DFT results

Task: estimate the HSE06 result for ordered In₀.₇₅Al₀.₂₅As₀.₆₂₅P₀.₁₂₅Sb₀.₂₅ (Imm2, no. 44) (remark: doubtful: it includes the strain energy of another functional's geometry).
Answer: ΔE_mix vs. Amm2 In₃AlP₃Sb and Amm2 In₃AlAs₃Sb 1.148 meV per atom